Simulation summary

- Hf3Sn5S12 (#166): r2SCAN+rVV10 theoretical density 5.42 g/cm³, ΔE vs. competing phases 117 meV atom⁻¹, cohesive energy 4.71 eV atom⁻¹, electronic DOS g(EF) 0.22 per eV per atom
- Li2PdAs (#216): r2SCAN theoretical density 5.89 g/cm³, ΔE vs. competing phases 9 meV atom⁻¹, cohesive energy 3.21 eV atom⁻¹, electronic DOS g(EF) 0.34 per eV per atom
- K2Ag2US4 (#12): r2SCAN theoretical density 5.02 g/cm³, ΔE vs. competing phases -9 meV atom⁻¹, cohesive energy 3.99 eV atom⁻¹
- CuBS2 (Pna21): r2SCAN+rVV10 theoretical density 4.11 g/cm³, ΔE vs. competing phases -19 meV atom⁻¹, cohesive energy 4.59 eV atom⁻¹